Simulation summary

the gas-phase proton-transfer reaction Sn(CH₃)₃(NH₂) + NH₃ → Sn(CH₃)₂(NH₂)₂ + CH₄ was studied in CCSD(T)//ωB97X-D3(BJ) (remark: the same calculation in ωB97M-V missed its lab check on activation energies; its basis overbinds saddles with such heavy atoms, so the barrier is probably too low), where its enthalpy of activation at 298 K (singlet pathway, from separated reactants) equals 162.0 kJ mol⁻¹. Within r²SCAN, an As atom occupying a N lattice site (As_N) in Al₇BN₈ in Cm, monoclinic (chemically ordered alloy, host site 2a with 1 B/3 Al coordination, d_avg = 1.83 Å) (remark: a lower state may be missing) is found to have a number of unpaired electrons (q = +6) of 0.0. the reaction Pt(Cp)* → Pt(cyclo[CCHCHCHCH])* + H* on Pt(111) was studied in harmonic transition-state theory on RPBE//rev-vdW-DF2 (remark: the barrier may be too low, as DFT didn't follow the whole path), where its base-10 logarithm of the forward reaction rate constant in s⁻¹ at 200 °C equals -1.9, its base-10 logarithm of the forward reaction rate constant in s⁻¹ at 300 °C equals 0.5 and its base-10 logarithm of the forward reaction rate constant in s⁻¹ at 400 °C equals 2.1. A freestanding 0.5 nm (0001) film of Cu₂Al₃ in P-3m1, trigonal (5-atomic-layer slab, Al-terminated on both sides, unrelaxed spacing of 0.95 Å to the subsurface Cu layer) was studied in PBEsol on rescaled r²SCAN geometries (remark: this method missed its lab check on elements' work functions), where its workfunction ϕ equals 4.36 eV. Within r²SCAN, Cr impurity in divanadium nitride (V₂N) in P-31m, trigonal (element-rich limits at μ_i = μ_i(pure element) or where a vacancy formation energy reaches zero, other compounds neglected) (remark: this method missed its lab check) is found to have an activation energy for V-vacancy-mediated diffusion at equilibrium under V-rich conditions, referenced to the most stable site of 5.02 eV and an equilibrium activation energy for diffusion by the V vacancy mechanism, relative to its most stable site (N-rich limit) of 3.38 eV. Within HSE06 (relaxed in HSE06), missing oxygen atom in amorphous In-Sn-Zn oxide with In, Sn and Zn in the atomic ratio 1:1:1 (Fermi level at the conduction band edge, relative to ½O₂) (remark: a learned potential made the glass; not checked against measurements) is found to have a site-to-site standard deviation of the formation energy in charge state +2 of 0.80 eV. An ordered monolayer of the phosphonic acid C11H26NO3P (R-PO(OH)2 → RPO3H* + ½ H2, R = 11-aminoundecyl) on (111) face of bare iridium (1-molecule cell, 3.93 molecules/nm²) was studied in r²SCAN+rVV10 on rev-vdW-DF2 geometries (remark: not checked against measurements; a thicker slab probably binds a little more strongly), where its energy change per molecule on reaction of the gas with the uncoated surface (negative if energy is released) equals -2.48 eV. A Cd atom occupying a Sn lattice site (Cd_Sn) in tetragonal rutile tin dioxide (charge +1, spin 3/2, about C1 symmetry, nucleus: Sn with 6 O at 2.06 to 2.07 Å, 3.92 Å from the atom with the most spin, mean of 2 alike) was studied in HSE06 (remark: the isotropic part lacks core polarization), where its principal ¹¹⁹Sn hyperfine coupling constant of smallest magnitude equals 45.0 MHz, its ¹¹⁹Sn HFC tensor principal value (second largest in magnitude) equals 47.4 MHz and its largest-magnitude principal value of the ¹¹⁹Sn hyperfine tensor equals 48.0 MHz. a short-circuited Pt(001)/BaTiO₃(001)/Pt(001) capacitor with a tetragonal P4mm film (17 cation planes thick, ending in BaO, fcc Pt strained to fit the film, abrupt single-domain model, with Ca in place of all the outermost cations at its top interface, polarized away from the top interface, reached by spontaneous reversal from the opposite polarity) was studied in PBEsol with a finer k-mesh on r²SCAN+rVV10 geometries (remark: the same calculation in HSE06 missed its lab check), where its Schottky barrier for electrons Φ_Bn (P away from the contact) equals 0.78 eV, its electron injection barrier at the electrode to which the polarization points equals 1.01 eV, its E_F − E_V at the interface that the polarisation points away from equals 1.05 eV and its p-type Schottky barrier with polarisation pointing towards the interface equals 0.82 eV. Within r²SCAN on HSE06 geometries, Al on Hf's site next to C on O's site in HfZrO4 in Pc (polar orthorhombic phase, Hf and Zr in alternate (001) planes, charge 0, spin 1/2, on the O site with 2 Hf and 1 Zr at a mean 2.11 Å, about C1 symmetry, nucleus: O with 1 C at 1.47 Å, 1 Hf at 2.11 Å and 2 Zr at 2.25 to 2.78 Å, 1.47 Å from the atom with the most spin) is found to have a ¹⁷O quadrupolar coupling constant C_Q of -7.20 MHz and a spin density integrated over the atom's Voronoi cell of 0.067 electrons. Within transition-state theory on rev-vdW-DF2//r²SCAN+rVV10, the reaction ZnEt2 → ZnEt* + Et* (dissociative adsorption) on rutile TiO₂ (110) with no adsorbates (1.15 nm² supercell) (remark: r2SCAN+rVV10 missed its lab check on barriers; sensitive to the slab's thickness) is found to have a log k (base 10, s⁻¹) referenced to the adsorbed state, T = 100 °C of 8.8, a log k (base 10, s⁻¹) referenced to the adsorbed state, T = 200 °C of 9.6, a log k (base 10, s⁻¹) referenced to the adsorbed state, T = 300 °C of 10.1 and a log k (base 10, s⁻¹) referenced to the adsorbed state, T = 400 °C of 10.5. Within r²SCAN ΔSCF, a Ca atom occupying a Zr lattice site next to interstitial H (Ca_Zr–Hᵢ) in monoclinic zirconia (charge -1, atom: Ca with 1 H at 2.19 Å and 7 O at 2.25 to 2.38 Å, part of the defect) (remark: such values missed their lab check, which had only other elements) is found to have a Ca 2p core-level shift with respect to Ca_Zr in the -2 charge state of 0.34 eV, an initial-state contribution to the Ca 2p core-level shift relative to substitutional Ca on the Zr site in charge state -2 of 0.36 eV and a final-state component of the Ca 2p CLS (vs. Ca_Zr with q = -2) of -0.02 eV. Within DD-r²SCAN, an Ir atom occupying a Zn lattice site (Ir_Zn) in zincite (zinc oxide) (μ_tot(q = +3) = 0 μB, μ_tot(q = +2) = 1 μB) (remark: from an extrapolated curve; such barriers missed their lab check, and real ones can be far lower) is found to have a classical e⁻ capture barrier (CCD curve crossing, q_initial = +3) of 0.25 eV. Within r²SCAN-D4/SMD//B3LYP-D4, the cleavage of the SiF-Si backbond by NH₂O⁻ in water at a corner of the H-capped Si10 cage model of Si(111) (3 additional explicit water molecules, 1 M etchant, associative mechanism) (remark: this method missed its lab check) is found to have a ΔG‡ at 25 °C (maximum rise in G from the reactants or any prior minimum) of 56.9 kJ mol⁻¹ and a log₁₀(k_TST/s⁻¹) per bond (25 °C, [etchant] = 1 M) of 2.8. Within r²SCAN, titanium disilicide (TiSi₂) in Fddd, orthorhombic (C54, b < a < c, uniaxial strain ⊥ (010), transverse lattice vectors fixed) (remark: past the first instability in r2SCAN) is found to have a tensile stress (true) at 18% extension of 29.5 GPa, a tensile stress (true) at 19.4% extension of 29.6 GPa, a tensile stress (true) at 21% extension of 29.5 GPa and a tensile stress (true) at 24% extension of 28.5 GPa. Within r²SCAN on r²SCAN+rVV10 geometries, a C atom (in CH3; bonded to 3 H, and to Al of the surface) of the adsorbed product of the step AlMe2(OiPr) → AlMe(OiPr)* + Me* on bare Al(111) (coverage 0.91 per nm²) (remark: the product may have lower forms) is found to have a C Bader charge (ground state) of -0.68 e, a q_Bader(C) with the core hole (hole charge included) of -1.34 e and a Bader electrons gained by the adsorbate upon core-hole creation (overestimates the charge transfer) of 0.49. A Ga atom (bonded to 4 O; 3.39 Å from the defect) at an O vacancy with one H 2.6 Å away (charge -1; as H on metal; the missing O was bonded to 3 Ga; the metals nearest to the vacant site are Ga at 1.4 Å, Ga at 1.6 Å, Ga at 2.2 Å, Ga at 3.4 Å and Zn at 3.4 Å) in amorphous oxide of Ga and Zn in the atomic ratio 2:1 was studied in r²SCAN (remark: not checked against measurements; a learned potential made the glass; metals trap two of the electrons; without the cell's charged background, about 0.2 eV higher per unit of positive charge; with the core hole its sign may differ), where its Ga 1s binding energy shift without final-state effects, relative to the Ga average in the defect-free film equals -0.14 eV and its ΔE_B(Ga 1s, initial state) with respect to the same site in the defect-free cell equals -0.03 eV. Within ωB97X-D3(BJ), gaseous Cr(CO)5(OH2)⁺ (doublet, cation of: aquapentacarbonylchromium) is found to have a Hirshfeld charge on Cr of 0.30 e, a lowest net charge of one carbonyl ligand from Hirshfeld population analysis of 0.08 e, a max. signed Hirshfeld charge on one CO ligand of 0.10 e, a Hirshfeld charge on the aquo ligand of 0.26 e, a Hirshfeld spin population on the Cr atom of 0.89 and a lowest spin population on any one carbonyl ligand from Hirshfeld analysis of 0.00. the aqueous reaction HF + Sn(OH)(CH3)2(OSn(OH)2(CH3)) → SnF(OH)(CH3)2 + Sn(OH)3(CH3) (undissociated molecules at 1 mol/L in pure water, no explicit solvent) was studied in r²SCAN-D4/SMD//B3LYP-D4 (remark: checked against only a few measurements; the continuum hydrates HF too weakly), where its ΔG_rxn at 25 °C equals -50.7 kJ mol⁻¹. Within HSE06, a F atom occupying an O lattice site next to a F atom occupying an O lattice site (F_O–F_O) in zircon-type ZrSiO₄ (+1 charge state, S = 1/2, symmetry close to C2) (remark: this charge is never the stable one) is found to have a summed spin population Σρ(F) of 0.08 electrons, a summed spin population Σρ(O) of 0.15 electrons, a summed spin population Σρ(Si) of 0.01 electrons and a summed spin population Σρ(Zr) of 0.76 electrons. An O atom (neighbours Zn at 1.84 Å (which has 4 O), Ga at 1.87 Å (4 O), In at 2.16 Å (6 O); 2.16 Å from the defect) at an O vacancy (charge +2; the missing O was bonded to 1 In, 1 Ga and 1 Zn; nearest metals In at 2.1 Å, Ga at 2.1 Å, Zn at 2.4 Å, In at 3.2 Å and Ga at 3.3 Å) in amorphous In-Ga-Zn oxide (In:Ga:Zn = 3:1:1) (1 eV broadening, energy scale calibrated to ZnO's measured peak) was studied in LAK with a full core hole on r²SCAN geometries (remark: not checked against measurements; a learned potential made the glass), where its cross section at the 1st of 3 maxima in the O K-edge NEXAFS spectrum equals 1.01 Mb, its cross section at the 2nd of 3 maxima in the O K-edge NEXAFS equals 0.73 Mb and its O K-edge NEXAFS cross section at the 3rd of 3 maxima equals 0.56 Mb. Within DD-r²SCAN, Cu on Si's site in zinc-blende SiGe in F-43m (an ordered alloy, net spin 1 μB at charge 0 and 0 μB at charge -1) (remark: the spin is unsure) is found to have a total mass-weighted distortion ΔQ (0/-1) of 3.54 amu^½ Å and a largest shift in atomic position between the relaxed 0 and -1 charge states of 0.15 Å. Within rev-vdW-DF2, the sublimation 1/2 Ti2(dmae)4(C2H4O2)2(s) → TiC10H24N2O4(g) (C2H4O2 has SMILES [O-]CC[O-]) (molecular solid, P-1, 1 f.u. per primitive cell) (remark: this method missed its lab check on differences between like compounds; this functional's sublimation energies depend on the pseudopotentials) is found to have an electronic sublimation energy (no vibrational corrections) of 136.2 kJ mol⁻¹ and a Δ_subH at 298 K of 132.3 kJ mol⁻¹. An ordered monolayer of the phosphonic acid C12H27O3P (R-PO(OH)2 → RPO3H* + ½ H2, R = dodecyl) on clean Ta-terminated θ-TaN(0001) (2-molecule cell, 3.84 molecules/nm²) was studied in BEEF-vdW on rev-vdW-DF2 geometries (remark: this kind of calculation missed its lab check; such changes were mostly too negative; a head's P has sunk onto the metal, so it's no plain phosphonate; a packing with broken molecules is lower, so the layer may not last; a proton has passed between the heads, so the equation gives their average form), where its work function change upon coating equals -2.02 eV.